Computed values

Formula; Symmetry; System; Method; Heat of solution of Zn on Mg's site [eV]; Heat of solution of Zn on Mg's site at saturation [eV]; Change of volume by one atom of Zn on Mg's site [Å³]; Binding energy of Zn on Mg's site with a vacancy [eV]
AlB2-type magnesium diboride; P6/mmm, #191; dilute-limit Zn incorporation; DFT (r2SCAN); 1.14; 1.27; -1.7; 0.09